With r2SCAN+rVV10, we obtain for a (110)-oriented NbCr surface (Pm-3m) (film thickness 6.5 Å) an electronic density of states near the Fermi level (within about 0.2 eV) of 0.848 states/eV per atom, a spin polarisation of the electronic states near the Fermi level of -36.69 % and a largest atomic spin magnetic moment of 2.653 μB.

Calculations on Pt5AgZn6 (Cmmm) with vdW-DF2 (remark: doubtful: it includes the strain energy of another functional's geometry) yield a ΔH_f of -0.28 eV/atom.

With HSE06, we obtain for a (10-10)-oriented MgCuAs surface (P63mc) (film thickness 7.1 Å) an ionization potential (IP) of 4.61 eV.

With r2SCAN+rVV10, we obtain for RuIrO4 (I41md) a V/N of 10.4 Å^3/atom.

With HSEsol, we obtain for a (001)-oriented Ag2PO4 surface (Fddd) (film thickness 8.9 Å) an electronic density of states near the Fermi level (within about 0.2 eV) of 0.242 states/eV per atom.

Calculations on YbNi2AsP (Fmm2) with r²SCAN yield a V/N of 14.8 Å^3/atom.

Calculations on the (110) surface of V3Al (P4/mmm) (6.5 Å film) with r²SCAN yield a WF of 4.70 eV.

Calculations on a (110)-oriented TiPdAu surface (I4mm) (film thickness 9.4 Å) with LDA yield an electronic density of states near the Fermi level (within about 0.2 eV) of 0.748 states/eV per atom.